initially bare (10-10)-oriented GaN after a surface uptake of 9.1 × 10¹⁴ HBr/cm², removal of one surface atom as NH3(g), 0.99 nm^2 surface supercell by rev-vdW-DF2//r2SCAN+rVV10 (remark: not checked against measurements; a rebuilt layer, which a real surface needn't reach; an upper bound) => removal energy (at the easiest site found, with any ligands taken from the surface) 0.43 eV